Calculated properties

silicon–titanium neutral-atom pair in isolation, lowest-energy state found, with respect to the isolated atoms by scalar-relativistic MP2 (remark: not checked against measurements) => potential energy of interaction with the atoms 1.1 Å apart 43.12 eV, potential energy of interaction with the atoms 1.2 Å apart 27.18 eV, potential energy of interaction with the atoms 1.3 Å apart 17.01 eV, potential energy of interaction with the atoms 1.4 Å apart 10.99 eV, potential energy of interaction with the atoms 1.5 Å apart 6.609 eV, potential energy of interaction with the atoms 1.6 Å apart 3.070 eV
rubidium–xenon neutral-atom pair in isolation, lowest-energy state found, with respect to the isolated atoms by scalar-relativistic PBE0 (remark: not checked against measurements) => potential energy of interaction with the atoms 1.3 Å apart 95.46 eV, potential energy of interaction with the atoms 1.4 Å apart 69.90 eV, potential energy of interaction with the atoms 1.5 Å apart 51.93 eV, potential energy of interaction with the atoms 1.6 Å apart 38.57 eV, potential energy of interaction with the atoms 1.8 Å apart 21.48 eV, potential energy of interaction with the atoms 2 Å apart 11.97 eV